Calculations on the MgZn2-type HfAl2 (10-10) surface (13.5 Å thick) with DFT-LDA (remark: doubtful: it includes the strain energy of another functional's geometry) yield a surface energy γ of 1.93 J/m².
With DFT-LDA, we obtain for the (10-10) facet of GaN (gallium nitride) (5.6 Å thick) (remark: doubtful: it includes the strain energy of another functional's geometry) a surface energy γ of 1.86 J/m².
With DFT (PBEsol), we obtain for the ordered Ta0.5Nb0.5 (010) surface (Cmmm, no. 65) (9.3 Å thick) a surface energy γ of 2.44 J/m².
Calculations on the ordered Ga0.5Al0.5P (11-20) surface (P3m1, no. 156) (7.8 Å thick) with DFT-LDA (remark: doubtful: it includes the strain energy of another functional's geometry) yield a surface energy γ of 0.92 J/m².
With DFT (PBEsol), we obtain for the ScInO3 (0001) surface (R-3, no. 148) (4.8 Å thick) a surface energy γ of 1.30 J/m².
With PET-OMAD-S (machine-learned potential), we obtain for the (11-20) surface of Mg3ZnS4 (R-3m) (5.5 Å film) a surface energy γ of 1.02 J/m².
With DFT (PBEsol), we obtain for the B3 beryllium telluride (110) surface (5.9 Å thick) a surface energy γ of 0.55 J/m².
With DFT-LDA, we obtain for the Cu3Sn (0001) surface (P63/mmc, no. 194) (6.3 Å thick) (remark: doubtful: it includes the strain energy of another functional's geometry) a surface energy γ of 1.60 J/m².